compound	space group	case	theory	result	experiment
tetragonal Ca₂O₄Ti	I4/mmm	-	r2SCAN+rVV10	mass density 3.71 g cm⁻³; E_hull (compound itself excluded from the hull) 43 meV per atom; cohesive energy per atom 6.36 eV per atom	-
tetragonal Cd₄N₇Ti₈	P4mm	-	r2SCAN	mass density 6.47 g cm⁻³; E_hull (compound itself excluded from the hull) 87 meV per atom; cohesive energy per atom 5.36 eV per atom; DOS at EF 0.40 per eV per atom	-
trigonal Cd₃I₅	P3̄m1	-	r2SCAN+rVV10	mass density 5.58 g cm⁻³; E_hull (compound itself excluded from the hull) 14 meV per atom; cohesive energy per atom 2.06 eV per atom	-
monoclinic Ga₂STe₂	Cc	-	r2SCAN+rVV10	mass density 4.99 g cm⁻³; E_hull (compound itself excluded from the hull) 28 meV per atom; cohesive energy per atom 3.34 eV per atom	-
tetragonal O₅Sr₄	P4/mmm	-	r2SCAN	mass density 4.84 g cm⁻³; cohesive energy per atom 5.00 eV per atom	-
orthorhombic CsK₂Se₄Ta	Ama2	-	r2SCAN+rVV10	mass density 4.05 g cm⁻³; E_hull (compound itself excluded from the hull) 30 meV per atom; cohesive energy per atom 4.02 eV per atom	-
Rb5K2Ag8V5O20	C2	-	r2SCAN+rVV10	mass density 5.02 g cm⁻³; cohesive energy per atom 4.61 eV per atom	-
tetragonal Co₄CrFe₂Pt₉	P4/mmm	-	r2SCAN	mass density 16.13 g cm⁻³; E_hull (compound itself excluded from the hull) 36 meV per atom; cohesive energy per atom 5.41 eV per atom; DOS at EF 0.74 per eV per atom	-
monoclinic Br₂₄Cl₁₂NaSr₁₂Tl₁₁	Cm	no spin	r2SCAN+rVV10	mass density 4.77 g cm⁻³; cohesive energy per atom 3.68 eV per atom	-
orthorhombic Pd₉TaTi₆	Pmma	-	r2SCAN	mass density 9.52 g cm⁻³; E_hull (compound itself excluded from the hull) 32 meV per atom; cohesive energy per atom 5.11 eV per atom; DOS at EF 0.72 per eV per atom	-
A-type Dy₂O₃	-	-	r2SCAN	mass density 9.22 g cm⁻³; E_hull (compound itself excluded from the hull) 44 meV per atom	Dy2O3 (bcc, Ia-3): density 8.15 g/cm³
monoclinic BeMg₁₃P₂₈SiSn₁₃	C2	-	r2SCANh	mass density 3.39 g cm⁻³; E_hull (compound itself excluded from the hull) 12 meV per atom	-